DFT results

1. GeSb4Se8Sn, isolated sheet: rSCAN (remark: doubtful) CBM depth below vacuum 5.5 eV
2. FePTe3, sheet: GGA-PBE CBM depth below vacuum 4.6 eV
3. trigonal AlGa3N6Sc2(10-10) in No. 157, 4.9 Å film: GGA-PBEsol CBM depth below vacuum 2.8 eV
4. 1T-HfS2 in No. 164, isolated sheet, 3 layers: optB86b-vdW CBM depth below vacuum 5.4 eV
5. rhombohedral BiSb(11-20) in No. 160, 9.0 Å film: PBEsol+D3(BJ) CBM depth below vacuum 4.1 eV
6. Ge5STe4 in Cm, (010) surface, 4.2 Å film: GGA-PBE CBM depth below vacuum 4.0 eV
7. monoclinic ordered ThSe0.5S2.5 in No. 6, isolated sheet, 2 layers: r²SCAN+D3(BJ) (remark: doubtful) CBM depth below vacuum 4.5 eV
8. monoclinic Br4CoNi in No. 12, isolated sheet, 2 layers: HSE CBM depth below vacuum 4.6 eV
9. InO4Ta, (001)-cut slab, about 8 Å thick, with Se for the outermost O: revTPSS CBM depth below vacuum 5.5 eV
10. Ta2O5 in Cmmm, (010) surface, 6.4 Å film: HSE06@PBE CBM depth below vacuum 3.0 eV [experiment: Ta2O5 (phase not stated): electron affinity 3.3 eV]
11. trigonal HfSSe in No. 156, isolated sheet, 2 layers: DFT-LDA (remark: doubtful) CBM depth below vacuum 5.3 eV
12. rhombohedral As2Ga5P2Sb(11-20) in No. 160, 8.1 Å film: PBE+D3 CBM depth below vacuum 4.0 eV